With r2SCAN+rVV10 with HSE06 band edges, we obtain for a film of BaZnOS(010) on AlP(100) a valence-band edge of BaZnOS above that of AlP of -1.59 eV and a conduction-band edge of BaZnOS above that of AlP of -0.479 eV.